DFT results

LDA predicts that a CuInP2S6-type CuSbP2Se6 monolayer (nonpolar reference, fully relaxed) (remark: not checked against measurements) has a relative energy (polar phase taken as zero) of 39.38 meV per 10-atom cell.
rev-vdW-DF2//r2SCAN+rVV10 gives dicobalt hexacarbonyl tert-butylacetylene adsorbed on bare GaN(10-10) (coverage 0.55 per nm², reacted: 1 of its Co on 1 Ga, 2 of its C on 1 N, 3 of its O on 1 Ga, rearranged, and in the adsorbate 1 C-C and 1 Co-C bonds formed) (remark: not checked against measurements; other products may be lower) an E_ads for reactive adsorption from the gas phase (negative if exothermic) of -4.03 eV.
rev-vdW-DF2 gives the band of the Si-O stretch of OH bonded to Si (the lower in wavenumber of 2 such; 2 modes per cell) at the reacting site after the step O-H* + Si(nPr)(OMe)3 → O-Si(OMe)3* + C3H8 on amorphous SiO2 with 4.1 OH per nm² (1.5 nm² cell) (remark: not checked against measurements; one small patch, and a learned potential made the glass; the product may have lower forms) an IR band intensity per simulation cell (electric field along the surface normal) of 52 km/mol.
r2SCAN on r2SCAN+rVV10 geometries predicts that a free-standing (101) film of 4 cation layers cut from polar orthorhombic (Pca21) Hf0.5Zr0.5O2 (polar axis c, Hf and Zr in alternate planes, with 1 × (OH⁻ added on the positive face and H⁺ added on the negative face) per 37 Å² cell) (remark: not checked against measurements; the bare film is only metastable) has a ΔE_rxn per pair of charges added to the faces (clean-slab reference, H2O consumed, exothermic if negative) of -2.807 eV.
B3LYP-D4/C-PCM gives the first transition state in the aqueous cleavage of the Si-O bond of SiF3-OSiH3 (a cluster model of SiO2) by H3PO4 (2 further explicit waters, etchant at 1 mol/L, associative path; at this point: Si-O forms) a length of the Si–O bond to the leaving group of 1.600 Å, a magnitude of the imaginary vibrational frequency of 117 cm^-1, a Si-O distance (forming bond) of 2.293 Å and an angle between the forming bond and the leaving-group bond of 82 deg.
LDA predicts that zinc blende GaN with Zn on 6.25% of the cation sites and W on 2.08% of the cation sites (stress-free, one quasi-random Ga44Zn3WN48 cell) (remark: not checked against measurements) has a lattice parameter a of 4.468 Å.
r2SCAN+rVV10 predicts that the band of the Si-H stretch of SiH bonded to three Si (4 modes per cell) beside the reacting site before the step SnCl4(g) → SnCl3* + Cl* (at two bonded surface atoms (bare Si and bare Si)) on otherwise hydrogen-covered silicon (110) face (simulation cell of 1.3 nm²) has an intensity-weighted harmonic frequency ΣI_iω_i/ΣI_i of 2141 cm^-1, a band position with Morse anharmonic correction of 2060 cm^-1 and a vibrational wavenumber in the harmonic approximation with hydrogen exchanged for deuterium of 1539 cm^-1.
rev-vdW-DF2 gives the reaction Ni(acac)2* → Ni(CH3C(O)CHC(CH2)O)(acac)* + H* on Al-terminated NiAl(100) (acac: acetylacetonate) (remark: this method missed its lab check) an Ea from the adsorbed reactant of 0.84 eV and an ETS relative to the gas-phase reactant of -5.86 eV.